One impact of a neutral 25 eV Cl atom on p(2×2) asymmetric-dimer model of clean Si(100) (incident along the normal, on a line that passes 1.79 Å from Si at the top and 0.84 Å from Si 1.4 Å below the top, slab at 0 K, depths below the host's highest atom, negative above it) was studied in r²SCAN molecular dynamics (remark: one trajectory, not a mean), where its kinetic energy of the projectile (at 0.8 fs) equals 25.78 eV, its kinetic energy of the projectile (at 6.1 fs) equals 26.28 eV, its kinetic energy of the projectile (at 11.3 fs) equals 27.04 eV, its kinetic energy of the projectile (at 16.5 fs) equals 27.57 eV, its kinetic energy of the projectile (at 21.6 fs) equals 25.87 eV and its kinetic energy of the projectile (at 27.2 fs) equals 21.52 eV.